Computed values

| Crystal | Space group | Method | Result |
|---|---|---|---|
| palladium aluminum chromium oxide PdAlCrO6 | P4_2nm | r²SCAN | conduction-band density-of-states effective mass 1.5 m0; 300 K effective density of conduction-band states NC 4.7e+19 per cm³; energy separation to the next conduction band of the same spin 0.82 eV; effective mass of holes 1.0 m0; effective hole mass for density of states calculations 2.6 m0; Nv at 300 K 1.1e+20 per cm³ |
| cesium beryllium protactinium oxide Cs3Be2PaO6 | P-3m1 | r²SCAN | theoretical minimum vertical gap between the valence and conduction bands 3.27 eV; theoretical band-gap energy (incl. SOC) 3.27 eV |
| C11H13CuN5O4 | P-1 | r2SCAN+rVV10 | C45 -1.1 GPa; C46 -1.7 GPa; C56 0.8 GPa |
| Ba-Pd-Al compound Ba2Pd4Al3 | Cmce | r²SCAN | volume-normalized absorption cross section of a small nanosphere in water (400–700 nm) 22 μm²/μm³; volume-normalized absorption cross section of a small nanosphere in water (700–1350 nm) 6.1 μm²/μm³ |
| C14H6CoKN2O8 | I41/a | r2SCAN+rVV10 | elastic shear modulus 8.2 GPa; elastic modulus 21.9 GPa; Poisson's ratio 0.34; calculated density 2.15 g/cm3; bulk modulus (K) 23.1 GPa; elastic anisotropy index Aᵁ 0.82 |
| Co4GeN | C2/c | r²SCAN | magnitude of e²qQ/h at the N site 0.567 MHz; highest zero-field quadrupole resonance frequency of the N nuclei 0.510 MHz |
| La-Ir-Au-Ga compound La2Ir3AuGa4 | P-4m2 | r²SCAN | reflectance at a wavelength of 450 nm 53 %; reflectance at a wavelength of 550 nm 51 %; reflectance at a wavelength of 633 nm 53 %; reflectance at a wavelength of 650 nm 54 % |
| AsP2SbZr4 | P-6m2 | r²SCAN | ρλ figure of merit along the worst transport axis 65.1 ×10⁻¹⁶ Ω m² |
| Y-Hf-Bi compound Y3HfBi5 | P6_3/mcm | r2SCAN+rVV10 | ρλ figure of merit along the worst transport axis 58.0 ×10⁻¹⁶ Ω m² |
| samarium palladium sulfide SmPd3S4 | Pm-3n | r²SCAN | elastic shear modulus 32.2 GPa; elastic modulus 88.4 GPa; Poisson's ratio 0.37; calculated density 6.58 g/cm3; bulk modulus (K) 114 GPa; elastic anisotropy index Aᵁ 0.11 |
| thorium tin carbide Th3SnC | Cmcm | r²SCAN | average Bader volume per Th atom 26.8 Å³; average Bader volume per Sn atom 34.4 Å³; average Bader volume per C atom 16.5 Å³ |
| thallium molybdenum telluride TlMo3Te3 | P6_3/m | HSE | theoretical energy gap 0.00 eV |